formula	symmetry	system	method	result
ZrS$_2$ (zirconium sulfide)	P2$_1$/c, No. 14	-	DFT-PBEsol	calculated lowest direct bandgap 0.853 eV
YScN2	C2/m	-0.8% uniaxial strain along [100]	SevenNet-0 (machine-learned potential)	lowest optical-branch frequency at the BZ center (negative for an imaginary mode) 145.1 cm-1
CuBiNF	P3m1	-	hybrid DFT (HSE06)	calculated lowest direct bandgap 1.446 eV
K$_3$Cr$_2$Co$_2$O$_8$ (potassium chromium cobalt oxide)	Pmmn, No. 59	-	PBE+U	volume 12.5 Å³/atom